Task: estimate the DFT-r2SCAN result for Pd4BiSe in Imma.
Answer: electrons per atom (filled shells, Pd 4d) 9.3, band centre from the Fermi level (filled shells, Pd 4d) -2.74 eV, electrons per atom (filled shells, Bi 6s) 1.8, band centre from the Fermi level (filled shells, Bi 6s) -11.15 eV, electrons per atom (filled shells, Bi 6p) 3.0 and band centre from the Fermi level (filled shells, Bi 6p) -3.85 eV

Task: estimate the r2SCAN+rVV10 result for NbMoSe4 in P-6m2, No. 187.
Answer: energy of formation -0.86 eV/atom

Task: estimate the DFT-r2SCAN result for Pb2ZrTiO6 in P4mm.
Answer: mean electron mass 1.10 m_e

Q: What does DFT-r2SCAN give for ZrNiP2 in Pnma, No. 62?
A: The colour CIELAB (L*) is 74, the colour CIELAB (a*) is 3, the colour CIELAB (b*) is 3 and the colour CIELAB (C*) is 4.

Task: estimate the DFT-r2SCAN result for BaZnAl2 in R-3m, No. 166.
Answer: nearest neighbours (Zn–Al) 2.61 Å and nearest neighbours (Ba–Al) 3.54 Å

Q: What does r2SCAN+rVV10 give for CrB6H16 in P-1, No. 2?
A: The elastic constant (C24) is 1.6 GPa, the elastic constant (C25) is -0.1 GPa, the elastic constant (C26) is -0.8 GPa, the elastic constant (C34) is -1.1 GPa, the elastic constant (C35) is 3.1 GPa and the elastic constant (C36) is 0.3 GPa.

Task: estimate the DFT-r2SCAN result for Sc14HfTi in Amm2, No. 38.
Answer: states at the Fermi level 0.88 per eV per atom

Task: estimate the DFT-r2SCAN result for Ti2NiRu in P4/mmm, No. 123.
Answer: permittivity at 633 nm (ε1) 12 and permittivity at 633 nm (ε2) 17

Q: What does r2SCAN+rVV10 give for C2H7BF4N4O in P21/c, No. 14?
A: The distance to the next valence band is 0.00 eV.

Q: What does r2SCAN+rVV10 give for C2H6TeI2 in C2/c, No. 15?
A: The electrons per atom (filled shells, I 5p) is 5.4 and the band centre from the valence band top (filled shells, I 5p) is -1.20 eV.

Task: estimate the DFT-r2SCAN result for La2AgS4 in P21/c, No. 14.
Answer: elastic constant (C11) 96.3 GPa, elastic constant (C12) 54.9 GPa, elastic constant (C13) 50.2 GPa, elastic constant (C22) 111 GPa, elastic constant (C23) 40.7 GPa and elastic constant (C33) 101 GPa

Task: estimate the r2SCAN+rVV10 result for In2Bi3 in P1, No. 1.
Answer: energy of formation 0.08 eV/atom